Ra2CaPtO6 [Fm-3m, cubic], neutral antisite Ra on the Ca sublattice (RaCa), 40-atom cell by DFT-r2SCAN => near-Fermi-level density of states (DOS, window half-width ≈ 0.4 eV) 0.661 states/eV per atom
Cr4Al3 [I4/mmm, tetragonal], Zn incorporated on the Al sublattice (ZnAl) (next to 8 Al and 6 Cr), 1 in 15 by DFT-PBEsol => near-Fermi-level density of states (DOS, window half-width ≈ 0.4 eV) 0.596 states/eV per atom, spin polarization around the Fermi energy 0.85 %, total magnetic moment per cell 3.426 μB, highest spin moment of any atom 0.779 μB
HfPt6Cu [P4/mmm], neutral Pt-on-Cu antisite, 32-atom cell by BEEF-vdW => near-Fermi-level density of states (DOS, window half-width ≈ 0.4 eV) 0.819 states/eV per atom
Ni6Ga8Al [R-3, rhombohedral], Zn incorporated on the Ga sublattice (ZnGa) (6-fold site), 1 in 16 by DFT (LDA) => near-Fermi-level density of states (DOS, window half-width ≈ 0.4 eV) 0.296 states/eV per atom
cubic Laves phase YbIr2, neutral antisite Ir on the Yb sublattice (IrYb), 24-atom cell by DFT-PBEsol => near-Fermi-level density of states (DOS, window half-width ≈ 0.4 eV) 1.002 states/eV per atom
MoMnGaN [P-3m1, trigonal] by DFT-PBEsol => near-Fermi-level density of states (DOS, window half-width ≈ 0.4 eV) 0.645 states/eV per atom, spin polarization around the Fermi energy -28.63 %, highest spin moment of any atom 1.500 μB
Hf2Nb4CN5 [P3m1] by SCAN+rVV10 => near-Fermi-level density of states (DOS, window half-width ≈ 0.4 eV) 0.299 states/eV per atom
TaSi2 [P3212, trigonal], Fe incorporated on the Ta sublattice (FeTa), 1 in 9 by DFT-r2SCAN => near-Fermi-level density of states (DOS, window half-width ≈ 0.4 eV) 0.289 states/eV per atom
HfCo2Ga [P63/mmc, hexagonal] by DFT-PBEsol => near-Fermi-level density of states (DOS, window half-width ≈ 0.4 eV) 1.184 states/eV per atom, polycrystalline shear modulus in the Voigt-Reuss-Hill approximation 67.17 GPa, Hill-averaged Young's modulus 179.5 GPa, elastic stiffness c11 279.3 GPa, elastic stiffness c12 146.0 GPa, elastic stiffness c13 133.7 GPa
MgSc3Au2 [Pmc21, orthorhombic], Pb incorporated on the Mg sublattice (PbMg), 1 in 4 by DFT-PBEsol => near-Fermi-level density of states (DOS, window half-width ≈ 0.4 eV) 0.708 states/eV per atom
delta′-NbN [P63/mmc, hexagonal] by GAM => near-Fermi-level density of states (DOS, window half-width ≈ 0.4 eV) 0.213 states/eV per atom
Nb3WAl2C2 [P3m1, trigonal], neutral vacant Al site (VAl) (next to 6 Al and 6 Nb), 32-atom cell by TM => near-Fermi-level density of states (DOS, window half-width ≈ 0.4 eV) 0.462 states/eV per atom
Y4TeSe2 [R-3m], P substituting for Se, 12.5% P by OFR2 => near-Fermi-level density of states (DOS, window half-width ≈ 0.4 eV) 0.618 states/eV per atom
Ta2W3S5Se5 [Cm] by r²SCAN+D3(BJ) => near-Fermi-level density of states (DOS, window half-width ≈ 0.4 eV) 0.222 states/eV per atom
ScMo2In4 [I4/mmm, tetragonal] by DFT-HSE06 => near-Fermi-level density of states (DOS, window half-width ≈ 0.4 eV) 0.442 states/eV per atom, highest Gamma-point phonon wavenumber of the calculated cell 219.9 cm⁻¹
Mo5Si3 [C2/c, monoclinic], Fe incorporated on the Si sublattice (FeSi) (next to 8 Mo and 2 Si), 1 in 12 by HISS => near-Fermi-level density of states (DOS, window half-width ≈ 0.4 eV) 0.437 states/eV per atom